Computed values

Task: estimate the GGA-PBEsol result for Gd–Ge co-doped polar o-phase Hf0.5Zr0.5O2 (Pca2_1) with Gd on 6.25% and Ge on 3.12% of cation sites, compensated by vacancies on 1.56% of O sites (σ = 0, Zr15Hf14Gd2GeO63 SQS (one configuration), lowest path found for P reversal of 32 f.u., no constraint on the path) (remark: not checked against measurements).
Answer: barrier height for polarization switching 27.6 meV per formula unit

Task: estimate the r²SCAN result for Pca2₁ Hf0.5Zr0.5O2 ((111) layer under equibiaxial strain of -3%, one Hf16Zr16O64 special quasi-random cell, domain-wall-free switching through Pbcm with oxygen displaced across the cation layers) (remark: not checked against measurements).
Answer: barrier height for polarization switching 130.1 meV per formula unit and ½ΔP on switching, c-axis component 65.9 μC/cm2